Calculations on Al3PAs2 [P3m1, trigonal] (+1% biaxial strain in the (0001) plane) with r2SCAN yield a volume of 22.5 Å³ per atom.
With PBE, we obtain for ordered Ti0.5Hf0.5Si2 [F222, orthorhombic] a volume of 15.3 Å³ per atom.